Q: What does DD-PBE0 on HSE06 geometries give for Fe in an interstitial position (Feᵢ) in baddeleyite-type HfO₂ (charge +2, spin 2, about Ci symmetry, nucleus: O with 1 Fe at 1.98 Å and 3 Hf at 2.11 to 2.21 Å, 1.98 Å from the atom with the most spin, mean of 2 alike)?
A: The Fermi contact hyperfine coupling a_iso of ¹⁷O is -9.68 MHz, the electron–nuclear dipolar coupling constant T for ¹⁷O (A∥ = A_iso + 2T) is -2.30 MHz, the quadrupolar coupling constant χ of oxygen-17 is -1.49 MHz and the spin-up minus spin-down electron count in the atom's Voronoi cell is 0.080 electrons.

Task: estimate the DFT-HSE06 result for interstitial Si in alpha-quartz SiO2 [P3221] (charge +3, spin 1/2, about C1 symmetry, nucleus: O with 2 Si at 1.60 to 1.62 Å, 3.28 Å from the atom with the most spin) (remark: this charge is never the stable one).
Answer: Fermi contact hyperfine coupling a_iso of ¹⁷O -6.64 MHz, electron–nuclear dipolar coupling constant T for ¹⁷O (A∥ = A_iso + 2T) -2.08 MHz, quadrupolar coupling constant χ of oxygen-17 -5.22 MHz, electric field gradient asymmetry parameter 0.11, spin-up minus spin-down electron count in the atom's Voronoi cell 0.018 electrons and site-projected net spin of s character (PAW sphere) 0.001 electrons